At the r²SCAN+rVV10 level, the (0001) surface of PtSnS3 (platinum tin sulfide) (R3m, rhombohedral) shows a surface energy per unit area of 0.17 J m⁻².

At the r²SCAN+D4 level, CdSb4Te4 (P-3m1, trigonal) shows a volume per atom of 31.4 Å3/atom.

At the DFT (r2SCAN) level, Co3MoN4 (P-43m) shows a shear modulus of 52 GPa and a Young's modulus of 139 GPa.

At the r²SCAN+U+rVV10 level, MnRhO5Se (P-1, triclinic) shows a formation energy per atom of -1.20 eV per atom.